First-principles data

lanthanum copper nitride (La2CuN3) [Immm]
functional: DFT-r2SCAN
density of states within about 0.2 eV of the Fermi energy: 0.496 states/eV per atom
maximum local spin moment: 0.151 μB

cesium sodium tantalum selenide (CsNa2TaSe4) [I-42m]
functional: PET-MAD-S 1.6+D3(BJ) (machine-learned potential)
bulk modulus K: 22 GPa

TaSn2S4Se2 [C2/m]
functional: rev-vdW-DF2
E_f: -0.61 eV per atom

LiMgAu8Zn2Ga4 [I4/mmm]
functional: DFT-PBEsol
mean atomic volume: 16.1 A^3/atom